Computed values

Calculations on tetragonal SrHfN2 (P4/nmm) with r²SCAN yield an average LO phonon energy of 49 meV.

With r2SCAN+rVV10 and r2SCAN, we obtain for InSbS (C2/m) an average LO phonon energy of 32 meV.

With r²SCAN, we obtain for orthorhombic Al4GeS7 (Pmn2_1) an average LO phonon energy of 35 meV.

With r²SCAN, we obtain for orthorhombic AgPdGaO4 (Imma) an average LO phonon energy of 51 meV.

With r2SCAN+rVV10 and r2SCAN, we obtain for Sr3Te2Se (P-3m1) an average LO phonon energy of 22 meV.

With r2SCAN+rVV10 and r2SCAN, we obtain for tetragonal Ag2GaAlTe4 (I-4) an average LO phonon energy of 26 meV.

Calculations on tetragonal AgAl5Se8 (P-42m) with r2SCAN+rVV10 and r2SCAN yield an average LO phonon energy of 37 meV.

With r2SCAN+rVV10 and r2SCAN, we obtain for tetragonal zinc aluminum telluride (I-4) an average LO phonon energy of 31 meV.

Calculations on monoclinic Zn4SiS6 (Cc) with r²SCAN yield an average LO phonon energy of 35 meV.

With r2SCAN+rVV10 and r2SCAN, we obtain for rhombohedral Bi2GeSe4 (R3m) an average LO phonon energy of 17 meV.

With r²SCAN, we obtain for orthorhombic yttrium orthoaluminate an average LO phonon energy of 80 meV.

Calculations on monoclinic SnBS3 (P2_1/c) with r2SCAN+rVV10 and r2SCAN yield an average LO phonon energy of 21 meV.

With r²SCAN, we obtain for orthorhombic phospham (P2_12_12_1) an average LO phonon energy of 108 meV.

With r²SCAN, we obtain for beta-calcium nitride an average LO phonon energy of 61 meV.

Calculations on orthorhombic Mg2GaSbN4 (Pmn2_1) with r²SCAN yield an average LO phonon energy of 85 meV.

With r2SCAN+rVV10 and r2SCAN, we obtain for tetragonal AgMg2AlSe4 (I-42m) an average LO phonon energy of 39 meV.